First-principles data

According to DFT-PBEsol, ordered LiMg0.5Zn0.5H3 (space group #146) (remark: doubtful) has a hole conductivity effective mass (directional harmonic mean) of 1.374 m_e. At the DFT (LDA) level, AlFe4VSi2 (space group #166) (remark: doubtful: the gap is so narrow that the bands may be inverted) shows a hole conductivity effective mass (directional harmonic mean) of 0.330 m_e. At the r2SCAN+D3(BJ)-ATM level, ordered Cs0.5K0.5CdAs0.25P0.75 (space group #8) shows a hole conductivity effective mass (directional harmonic mean) of 0.125 m_e and a mixing enthalpy with respect to P-3m1 CsKCd2P2 and P-3m1 CsKCd2As2 of 2.084 meV atom⁻¹. According to SOGGA, HgAg2SiS3Se (space group #8) has a hole conductivity effective mass (directional harmonic mean) of 0.856 m_e, a G_VRH of 15.59 GPa, a VRH Young's modulus of 42.44 GPa, a Poisson's ratio (Hill) of 0.361 and a polycrystalline P-wave velocity of 3.504 km s⁻¹. At the rev-vdW-DF2 level, HgAg2SiSTe3 (space group #8) (remark: doubtful) shows a hole conductivity effective mass (directional harmonic mean) of 0.190 m_e. According to DFT-r2SCAN, BaFr2Cl4 (space group #139) (remark: doubtful) has a hole conductivity effective mass (directional harmonic mean) of 2.864 m_e. According to DFT (LDA), ordered AlP0.75As0.25 (space group #38) has a hole conductivity effective mass (directional harmonic mean) of 0.321 m_e, a G_VRH of 47.62 GPa, a VRH Young's modulus of 120.4 GPa, a Poisson's ratio (Hill) of 0.264 and a Vickers hardness predicted by an empirical model of 7.191 GPa. According to BLYP, cubic perovskite CsMgCl3 (space group Pm-3m) has a hole conductivity effective mass (directional harmonic mean) of 1.502 m_e, a G_VRH of 16.28 GPa, a VRH Young's modulus of 40.90 GPa, a single-crystal elastic constant C11 of 44.51 GPa and a single-crystal elastic constant C12 of 19.76 GPa.